Calculated properties

## m-HfO2, complex formed by strontium substituting for hafnium and tungsten substituting for hafnium (Sr_Hf–W_Hf), charge -2, spin 1, about C1 symmetry, nucleus: Hf with 7 O at 2.04 to 2.24 Å, 3.39 Å from the atom with the most spin
HSE results
remark: hardly checked against measurements for such a metal; the isotropic part lacks core polarization
¹⁷⁷Hf principal hyperfine coupling constant (smallest in magnitude): 7.99 MHz
principal component of A(¹⁷⁷Hf) with the second-largest magnitude: 8.44 MHz
hafnium-177 hyperfine interaction tensor eigenvalue farthest from zero: 8.97 MHz